| Formula | Symmetry | Functional | Result |
|---|---|---|---|
| CoMn5S8 | F-43m | r2SCAN | Co-site V_zz 0.00 ×10²¹ V/m² |
| La3Ag2Ga9 | Immm | r2SCAN | Ag-site V_zz 2.65 ×10²¹ V/m²; (V_xx − V_yy)/V_zz at the Ag site 0.13 |
| BaMnBr6 | C2/c | r2SCAN+U+rVV10 | Ba-site V_zz -3.07 ×10²¹ V/m²; (V_xx − V_yy)/V_zz at the Ba site 0.73; absolute value of the nuclear quadrupole coupling constant of barium 17.5 MHz; highest ν_NQR(Ba) 9.51 MHz; Mn-site V_zz -1.17 ×10²¹ V/m²; (V_xx − V_yy)/V_zz at the Mn site 0.45 |
| LaCe3Ti4O12 | Pm | r2SCAN+U | La-site V_zz -9.87 ×10²¹ V/m²; (V_xx − V_yy)/V_zz at the La site 0.78; absolute value of the nuclear quadrupole coupling constant of lanthanum 49.1 MHz; highest ν_NQR(La) 9.85 MHz |